DFT results

formula; space group; system; functional; remark; result
Y3Pt2AuZn3; -; (10-10)-cut slab, thickness t ≈ 13 Å; HSE06; -; WF 3.4 eV
Nb3W4Mo; P4/mmm, No. 123; neutral antisite W on the Nb sublattice (site 1 of 2), 32-atom host supercell; r2SCAN; -; N(E) within ~0.4 eV of EF 0.472 states/eV per atom
C15 TaV2; Fd-3m; Sb substituting for Ta, 1 in 8; r2SCAN; -; "cell length a 7.109 Å; average bond length at the dopant site (16 nearest neighbors) 3.010 Å; volumetric strain based on volume per atom 0.303 %"
BaCuGe3; -; (100) film, about 9 Å thick (on the ordered crystal's own axes); optPBE-vdW; doubtful; N(E) within ~0.2 eV of EF 0.312 states/eV per atom
Hf6GaSb2; P-62m, No. 189; -; WC; -; N(E) within ~0.4 eV of EF 0.401 states/eV per atom
Sc2TeSe; P-6m2; (11-20) surface, 9.7 Å film; rev-vdW-DF2; -; theoretical electronic band gap 0.0 eV
Cu2Ge; P4/nmm, No. 129; (100)-oriented surface, 9.2 Å thick film; HISS; -; theoretical electronic band gap 0.0 eV
Ag2CdGeTe3S; P1, No. 1; -; r2SCAN; -; electron effective mass 0.08 m0
Sn5TeSe5; P-1, No. 2; As-on-Se substitution (site 1 of 3), 1 of 15 replaced; HSE06; doubtful: the cells may differ in a second way, such as a distortion that only some of them made, so their differences needn't come from the stated change; N(E) within ~0.4 eV of EF 0.191 states/eV per atom
Ba2Nb5O9; P4/mmm, No. 123; Sc-on-Nb substitution (5-fold site), 1 of 10 replaced; PBEsol; -; N(E) within ~0.4 eV of EF 0.234 states/eV per atom
EuCl2; Pnma, No. 62; (010)-oriented surface, 6.6 Å thick film; HSE06; -; maximum spin magnetic moment on a single atom 6.932 μB
SnPtS4; P-3m1, No. 164; -; HSE06+D3(BJ); -; "theoretical width of the largest electronic gap close to EF 1.168 eV; theoretical E_LUMO − E_HOMO 1.168 eV"